Ge₄HfNi₄Zr₂ (Immm) by r2SCAN => cell parameter a 3.913 Å, length of lattice vector b 6.477 Å, c-axis length 12.92 Å, D_calc 8.988 g/cm^3, mean NN distance 2.493 Å, minimum distance from Hf to its nearest neighbors 2.749 Å
Al₃In₂N₅ (C2/m), +2% isotropic strain within the (001) plane by r2SCAN => cell parameter a 10.27 Å, length of lattice vector b 3.103 Å, c-axis length 7.561 Å, D_calc 6.101 g/cm^3, mean NN distance 2.052 Å, minimum distance from Al to its nearest neighbors 1.961 Å
C₆H₆Cl₆FeO₉Ru₂ (P-1) by r2SCAN => net spin moment 0.13 μB/atom
Co₃In₃Ni₂ (P-62m) by r2SCAN => formation enthalpy 0.14 eV/atom
Zr3RuZn2 (I4/mmm), I4/mmm order with 56% unlike pairs by r2SCAN+SOC => electronic DOS in a window of about ±0.4 eV centered on the Fermi energy 0.488 states/eV per atom
UAgP2 (I4/mmm) by PBEsol+SOC (remark: doubtful) => net spin moment 0.18 μB/atom
Hg₇S₆Te (R-3m) by r2SCAN => D_calc 9.236 g/cm^3, mean NN distance 2.766 Å, cell parameter a 3.958 Å, c-axis length 68.53 Å, mean bond length between the Hg site and its 6 nearest neighbours 2.811 Å
KBiHf2O6 (R3) by HSE06 => D_calc 8.344 g/cm^3, mean NN distance 2.125 Å, cell parameter a 5.780 Å, c-axis length 14.47 Å, mean bond length between the Hf site and its 6 nearest neighbours 2.089 Å
Ag₂Ge₂Sm (I4/mmm), +2% isotropic strain within the (001) plane by MACE-MPA-0 (machine-learned potential) => energy relative to the unstrained structure 5.867 meV atom⁻¹, direction-averaged in-plane stress σ_ip (positive for tension) 2.233 GPa
Au₆CoMnPd (Cm) by PBEsol => formation enthalpy 0.03 eV/atom
AgHgIS (Pmma) by PBEsol (remark: doubtful: it relaxed to a cell whose proportions differ from the given one's by over 8%) => calculated band gap 1.17 eV
nickel monosilicide (C2/m) by HISS => electronic DOS in a window of about ±0.2 eV centered on the Fermi energy 0.194 states/eV per atom